DFT results

## orthorhombic C4 N4 Pt1 Rb2 (Imma), (001) slab, terminated by 2 N over half a layer of Rb and 2 C
r2SCAN results
E_surf: 0.32 J/m²

## tetragonal La2 Mo1 O5 (I4/m), (101) slab, terminated by O over LaO
r²SCAN+U results
E_surf: 0.73 J/m²

## Sr2MnMoO6 (P21/c), (10-1) surface, ending in O over O and O
r²SCAN+U results
E_surf: 1.17 J/m²

## tetragonal O6 Sn2 Ti1 (P4₂/mnm), (100) slab, terminated by 3 O over TiSn₂
r2SCAN results
E_surf: 1.24 J/m²

## BaSr3Ti4O12 (I4mm), (100) surface, ending in half a plane of Ti4O8 over BaSr3O4
r2SCAN results
E_surf: 1.29 J/m²

## Zr5Pb3O (P63/mcm), (11-22) surface, ending in Zr2Pb over 2 Pb
r2SCAN results
E_surf: 1.16 J/m²

## V4SiC2 (Cmcm), (100) surface, ending in V4SiC2 over V4SiC2
r2SCAN results
E_surf: 3.27 J/m²

## monoclinic AgSCN, (111̄) slab, terminated by S over AgC
r2SCAN results
E_surf: 0.10 J/m²